We ran r²SCAN on Ca3V2O8 (I4122) and found that its formation energy per atom is -3.09 eV/atom. Experimentally, Ca3V2O8 (R3c) has a formation enthalpy of -3782.5 kJ/mol (298 K).
We ran HSE on Cd(OH)F (P212121) and found that its calculated direct gap E$_g$^dir is 3.88 eV and its calculated band gap in the presence of spin-orbit coupling is 3.79 eV.
We ran r²SCAN on rhombohedral Ni$_9$PPa$_2$ (R3m) and found that its shear modulus is 58 GPa and its Young modulus is 158 GPa.
When orthorhombic Hf$_3$N$_4$ (Imma) is calculated with GGA-PBEsol, the shear modulus is 91 GPa and the Young modulus is 240 GPa.
When hexagonal CuLuO$_2$ (P6$_3$/mmc) is calculated with HSE, the calculated electronic band gap is 3.91 eV.
We ran r²SCAN on cubic Al$_6$Mg$_4$O$_{12}$Se (I$\bar{4}$3m) and found that its magnetic moment per atom is 0.00 Bohr magnetons per atom.
When a neutral Mg vacancy in MgIr2Be2 (P4/mbm) is calculated with r²SCAN, the total magnetic moment change ΔM upon vacancy formation is 0.00 Bohr magnetons.
We ran r2SCAN+rVV10, against HSE06's band edges on an interstitial hydrogen atom (H$_{i}$) in tetragonal AlCuMg$_2$Te$_4$ (I$\bar{4}$2m) and found that its donor energy level below the bottom of the conduction band is 1.56 eV, its energy of the defect's acceptor level (E$_{VBM}$ = 0) is 0.98 eV, its depth of the defect's deepest level from the nearer band edge is 0.98 eV and its formation energy of H_i⁺ at the VBM is 0.85 eV.
When monoclinic La$_7$O$_{15}$ (Cm) is calculated with r²SCAN, the shear modulus is 39 GPa and the Young modulus is 103 GPa.
We ran r²SCAN on tetragonal C$_4$NTa$_5$ (I4/m) and found that its ρ$_{calc}$ is 14.54 g/cc, its ΔE vs. competing phases is 46 meV atom⁻¹, its crystal binding energy relative to isolated atoms is 8.28 eV/atom and its electronic DOS g(E$_F$) is 0.31 per eV per atom.
We ran HSE on monoclinic CsCuNd$_2$Se$_4$ (P2/m) (remark: 4f levels left out) and found that its calculated electronic band gap is 2.09 eV.
We ran r²SCAN on the (301) tetragonal H$_5$K$_3$Zn surface (I4/mcm) (remark: perhaps lowered by a distortion) and found that its surface formation energy is 0.32 J m⁻².